Simulation summary

WMo3S8 (tungsten molybdenum sulfide) in Imm2, orthorhombic by optB88-vdW (remark: doubtful) -> CBM effective mass 0.68 m0
TiSiC2 in R3m, -1% biaxial strain in the (0001) plane by optB88-vdW -> CBM effective mass 0.78 m0
InAl2GaPAs3 in Pm, monoclinic, (001) biaxial strain, ε = +0.5% by RPBE (remark: doubtful) -> CBM effective mass 0.10 m0
zirconium molybdate, freestanding sheet, uniaxial strain of +0.8% in the sheet plane, transverse to the shortest primitive vector by DFT-PBEsol -> CBM effective mass 0.64 m0
GaB5N5P in Amm2, orthorhombic by PBE+D3 -> CBM effective mass 0.48 m0
TiSi3O8 in P-4m2 by rSCAN (remark: doubtful) -> CBM effective mass 3.67 m0
Ga4SiO8 in C2/m by DFT-PBEsol -> CBM effective mass 0.29 m0
strontium lanthanum gallate in I4mm, tetragonal, (110) plane strained biaxially by +1.5%, remaining dimensions unchanged by DFT-PBEsol -> CBM effective mass 0.67 m0
WMoS4 (tungsten molybdenum sulfide) in R3m, rhombohedral, (0001) biaxial strain, ε = +2.25% by GFN1-xTB (tight binding) -> CBM effective mass 0.79 m0
La2GeSiO7 in Cm, monoclinic by optB88-vdW -> CBM effective mass 0.55 m0
Y2TaNbO8 in P2, +3% uniaxial strain along [010], other dimensions held by DFT-PBE (remark: doubtful) -> CBM effective mass 3.32 m0
Pb5Ge3O8 in Cm, monoclinic, at 1 gigapascals by DFT (LDA) -> CBM effective mass 0.48 m0
SnPbHf2O6 (tin lead hafnium oxide) in Amm2, orthorhombic by DFT (LDA) -> CBM effective mass 0.33 m0
YTaBr7Cl in P1, triclinic by optB88-vdW (remark: doubtful) -> CBM effective mass 1.79 m0
tetragonal zircon bismuth orthovanadate in I4_1/amd, tetragonal, -2.4% uniaxial deformation along [110] by GLLB-SC -> CBM effective mass 1.51 m0
magnesium metagermanate in P4mm, tetragonal, at 1 gigapascals by DFT-r2SCAN -> CBM effective mass 0.26 m0
ScLuGa2O6 (scandium lutetium gallium oxide) in P-3m1, trigonal by WC -> CBM effective mass 0.33 m0
Sr2HfTiO6 in Amm2, -2% biaxial strain in the (001) plane by revPBE (remark: doubtful) -> CBM effective mass 1.75 m0
Li8SrCdB4O12 in P2/m, monoclinic by DFT-PBEsol -> CBM effective mass 0.72 m0
ScInO3 (scandium indium oxide) in R3c, rhombohedral by TPSS -> CBM effective mass 0.38 m0
scandium(III) oxide in R-3c, rhombohedral, using the Y2O3 cell parameters by RPBE -> CBM effective mass 2.25 m0
HfNiSi (hafnium nickel silicide) in F-43m, cubic by DFT-PBE -> CBM effective mass 0.64 m0
WO3 in P4/nmm by DFT-PBEsol (remark: doubtful) -> CBM effective mass 0.24 m0 [experiment: WO3 (P21/c): electron mass 0.9 m_e (298 K, approximate value)]
Cu8O3S in P-42m, tetragonal, -2% uniaxial deformation along [110] by DFT-PBEsol -> CBM effective mass 0.36 m0